compound; case; functional; remark; Fermi-referenced Co 2p3/2 XPS binding energy calibrated to a single measured peak [eV]
pristine CoSi2(111) terminated by a complete Si–Co–Si triple layer; "surface Co atom (bonded to 7 Si, and to C of the adsorbate; 0.3 Å below the adsorbate-free surface's top heavy atom) beside intact adsorbed CO, 0.91 nm⁻² coverage"; r2SCAN ΔSCF on r2SCAN+rVV10 geometries; "its lab check passed, but had no case like this; its calibration, in a metal, may not carry over"; 779.03
pristine Co(0001); "surface Co atom (bonded to 9 Co, and to 2 C of the adsorbate; 0.1 Å above the adsorbate-free surface's top heavy atom; one of 2 alike) beside reacted thiophene (rearranged), 1.19 nm⁻² coverage"; RPBE ΔSCF on r2SCAN+rVV10 geometries; "its lab check passed, but had no case like this; its calibration, in a metal, may not carry over; other products may be lower; about the mean of a spin-split line"; 778.27